DFT results

Formula & Symmetry & Theory & Result \\
\hline
Sn2CoSc & No. 63 & DFT-r2SCAN & shortest Co–Sn bond length 2.62 Å; shortest Sc–Co bond length 2.80 Å \\
titanium(III) oxide & No. 12 & r2SCAN+U & shortest Ti–O bond length 1.99 Å \\
Pu2H4Se & No. 166 & DFT-r2SCAN & shortest Pu–H bond length 2.24 Å; shortest H–Se bond length 2.99 Å \\
RhRuZrSc & No. 99 & DFT-r2SCAN & shortest Zr–Ru bond length 2.78 Å; shortest Sc–Ru bond length 2.81 Å; shortest Zr–Rh bond length 2.82 Å \\
ULi2Cs3Br9 & No. 164 & r2SCAN+U & shortest Li–Br bond length 2.48 Å; shortest U–Br bond length 2.78 Å; shortest Cs–Br bond length 3.76 Å \\
LaAgCdF6 & P42nm & DFT-r2SCAN & shortest Cd–F bond length 2.21 Å; shortest La–F bond length 2.33 Å; shortest Ag–F bond length 2.39 Å \\
Rb2GeOTeSe & No. 12 & r2SCAN+rVV10 & shortest Ge–O bond length 1.85 Å; shortest Ge–Se bond length 2.29 Å; shortest Ge–Te bond length 2.52 Å; shortest Rb–Se bond length 3.33 Å; shortest Rb–O bond length 3.44 Å \\
Au3Rb8O2 & No. 2 & DFT-r2SCAN & shortest Rb–O bond length 2.81 Å; minimum Au–Au interatomic distance 2.84 Å \\
(H3O)Cl·H2O & No. 14 & r2SCAN+rVV10 & shortest O–H bond length 0.98 Å; shortest H–Cl bond length 1.99 Å \\
KLYF & No. 14 & DFT-r2SCAN & shortest Li–F bond length 1.84 Å; shortest Y–F bond length 2.20 Å; shortest K–F bond length 2.61 Å \\
Sn9Al4Sr7 & No. 42 & DFT-r2SCAN & shortest Al–Sn bond length 2.58 Å; shortest Sr–Sn bond length 3.21 Å \\
VAgRb2Br6 & No. 12 & r2SCAN+U+rVV10 & shortest V–Br bond length 2.56 Å; shortest Ag–Br bond length 2.77 Å; shortest Rb–Br bond length 3.49 Å \\
Pd7SbTe2 & No. 139 & DFT-r2SCAN & shortest Pd–Te bond length 2.69 Å; minimum Pd–Pd interatomic distance 2.79 Å; shortest Pd–Sb bond length 2.79 Å \\
IrRh5V6 & No. 12 & DFT-r2SCAN & shortest V–Rh bond length 2.47 Å; shortest V–Ir bond length 2.49 Å; minimum V–V interatomic distance 2.57 Å \\
Na3GaAs2 & Ibam & r2SCAN+rVV10 & shortest Ga–As bond length 2.53 Å; shortest Na–As bond length 2.90 Å \\
Sr3P2F & No. 15 & r2SCAN+rVV10 & minimum P–P interatomic distance 2.32 Å; shortest Sr–F bond length 2.41 Å; shortest Sr–P bond length 2.98 Å \\